First-principles data

compound  space group  theory  volume [Å³ per atom]
tetragonal Cd₅S₂Se₂Te  I4̄m2  PET-MAD-S 1.6 (machine-learned potential)  29